According to rev-vdW-DF2, Rh(CF3C(O)CC(CF3)O)(CO)2 adsorbed on Rh(100) has a minimum Rh(ads)-Rh(surf) bond distance of 2.58 angstrom, a shortest adsorbate-to-substrate C–Rh bond distance of 2.01 angstrom, a shortest adsorbate-to-substrate O–Rh bond distance of 2.07 angstrom, a longest intra-adsorbate Rh-C bond length of 2.04 angstrom, a longest intra-adsorbate C-O bond length of 1.35 angstrom and a r(Rh–O) within the adsorbate of 2.15 angstrom.